Simulation summary

At the r²SCAN level, MgAg4Al2 (I4/mmm) shows an electric field gradient Vzz at Al of -0.68 ×10²¹ V/m², an asymmetry parameter of the electric field gradient at Al of 0.56, a size of the Al NMR quadrupolar coupling CQ of 2.42 MHz and a frequency of the uppermost Al NQR line of 0.689 MHz.
According to r²SCAN, Rb₂Ni₂CoS₄ (Fmmm, no. 69) has an electric field gradient Vzz at Rb of -3.28 ×10²¹ V/m², an asymmetry parameter of the electric field gradient at Rb of 0.11, a size of the Rb NMR quadrupolar coupling CQ of 10.6 MHz, a frequency of the uppermost Rb NQR line of 5.31 MHz, an electric field gradient Vzz at Ni of -12.0 ×10²¹ V/m² and an asymmetry parameter of the electric field gradient at Ni of 0.48.
According to r²SCAN, MgTiCu₄In₂ (P4/mmm, no. 123) has an electric field gradient Vzz at Mg of 0.20 ×10²¹ V/m², an asymmetry parameter of the electric field gradient at Mg of 0.00, a size of the Mg NMR quadrupolar coupling CQ of 0.944 MHz, a frequency of the uppermost Mg NQR line of 0.283 MHz, an electric field gradient Vzz at Ti of -1.05 ×10²¹ V/m² and an asymmetry parameter of the electric field gradient at Ti of 0.00.
According to r²SCAN+rVV10, CsAsTe₂ (P2₁/c, no. 14) has an electric field gradient Vzz at Cs of 3.23 ×10²¹ V/m², an asymmetry parameter of the electric field gradient at Cs of 0.85, a size of the Cs NMR quadrupolar coupling CQ of 0.268 MHz, a frequency of the uppermost Cs NQR line of 0.053 MHz, an electric field gradient Vzz at As of -10.9 ×10²¹ V/m² and an asymmetry parameter of the electric field gradient at As of 0.76.
According to r²SCAN+U+rVV10, BaAgCu₂Cl₆ (P1̄, no. 2) has an electric field gradient Vzz at Cu of 4.33 ×10²¹ V/m², an asymmetry parameter of the electric field gradient at Cu of 0.50, a size of the Cu NMR quadrupolar coupling CQ of 23.0 MHz and a frequency of the uppermost Cu NQR line of 12.0 MHz.
According to r²SCAN, Sc₂WRu₅B₂ (P4/mbm, no. 127) has an electric field gradient Vzz at Sc of 2.18 ×10²¹ V/m², an asymmetry parameter of the electric field gradient at Sc of 0.91, a size of the Sc NMR quadrupolar coupling CQ of 11.6 MHz, a frequency of the uppermost Sc NQR line of 2.27 MHz, an electric field gradient Vzz at W of -7.19 ×10²¹ V/m² and an asymmetry parameter of the electric field gradient at W of 0.00.
According to r²SCAN+rVV10, C32H28Ag2F2N2O4 (P-1) has an electric field gradient Vzz at F of 27.2 ×10²¹ V/m² and an asymmetry parameter of the electric field gradient at F of 0.16.
According to r²SCAN, CuFeAlS₄ (P4₁22, no. 91) has an electric field gradient Vzz at Al of -0.23 ×10²¹ V/m², an asymmetry parameter of the electric field gradient at Al of 0.96, a size of the Al NMR quadrupolar coupling CQ of 0.804 MHz and a frequency of the uppermost Al NQR line of 0.214 MHz.
At the r²SCAN level, ScZr₂Co (Pnma, no. 62) shows an electric field gradient Vzz at Sc of -2.27 ×10²¹ V/m², an asymmetry parameter of the electric field gradient at Sc of 0.45, a size of the Sc NMR quadrupolar coupling CQ of 12.1 MHz, a frequency of the uppermost Sc NQR line of 2.53 MHz, an electric field gradient Vzz at Zr of 4.93 ×10²¹ V/m² and an asymmetry parameter of the electric field gradient at Zr of 0.92.
At the r²SCAN level, Co₆NiPd (C2/m, no. 12) shows an electric field gradient Vzz at Ni of 0.27 ×10²¹ V/m², an asymmetry parameter of the electric field gradient at Ni of 0.39, a size of the Ni NMR quadrupolar coupling CQ of 1.05 MHz, a frequency of the uppermost Ni NQR line of 0.537 MHz, an electric field gradient Vzz at Pd of 0.57 ×10²¹ V/m² and an asymmetry parameter of the electric field gradient at Pd of 0.17.
According to r²SCAN, Ca₅Mg₂Al (Pbam, no. 55) has an electric field gradient Vzz at Mg of 0.23 ×10²¹ V/m², an asymmetry parameter of the electric field gradient at Mg of 0.31, a size of the Mg NMR quadrupolar coupling CQ of 1.13 MHz, a frequency of the uppermost Mg NQR line of 0.333 MHz, an electric field gradient Vzz at Al of 1.40 ×10²¹ V/m² and an asymmetry parameter of the electric field gradient at Al of 0.13.
At the r²SCAN+U level, CuIn₂GeO₆ (P1, no. 1) shows an electric field gradient Vzz at Cu of -22.1 ×10²¹ V/m², an asymmetry parameter of the electric field gradient at Cu of 0.08, a size of the Cu NMR quadrupolar coupling CQ of 117 MHz, a frequency of the uppermost Cu NQR line of 58.8 MHz, an electric field gradient Vzz at Ge of -5.38 ×10²¹ V/m² and an asymmetry parameter of the electric field gradient at Ge of 0.23.
At the r²SCAN level, Ba2PtIrO6 (C2/m) shows an electric field gradient Vzz at Ba of -10.6 ×10²¹ V/m², an asymmetry parameter of the electric field gradient at Ba of 0.54, a size of the Ba NMR quadrupolar coupling CQ of 60.6 MHz and a frequency of the uppermost Ba NQR line of 31.7 MHz.
At the r²SCAN level, Nb₃O (R3̄c, no. 167) shows an electric field gradient Vzz at Nb of 4.00 ×10²¹ V/m², an asymmetry parameter of the electric field gradient at Nb of 0.15, a size of the Nb NMR quadrupolar coupling CQ of 31.0 MHz, a frequency of the uppermost Nb NQR line of 5.16 MHz and an electric field gradient Vzz at O of 0.01 ×10²¹ V/m².
At the r²SCAN+rVV10 level, Na₂LiI₃ (Immm, no. 71) shows an electric field gradient Vzz at Na of 0.052 ×10²¹ V/m², an asymmetry parameter of the electric field gradient at Na of 0.19, a size of the Na NMR quadrupolar coupling CQ of 0.132 MHz, a frequency of the uppermost Na NQR line of 0.066 MHz, an electric field gradient Vzz at Li of 0.018 ×10²¹ V/m² and an asymmetry parameter of the electric field gradient at Li of 0.61.
At the r²SCAN+rVV10 level, CsLiPtBr₆ (P312, no. 149) shows an electric field gradient Vzz at Cs of -7.31 ×10²¹ V/m², an asymmetry parameter of the electric field gradient at Cs of 0.00, a size of the Cs NMR quadrupolar coupling CQ of 0.606 MHz, a frequency of the uppermost Cs NQR line of 0.130 MHz, an electric field gradient Vzz at Li of 0.022 ×10²¹ V/m² and an asymmetry parameter of the electric field gradient at Li of 0.00.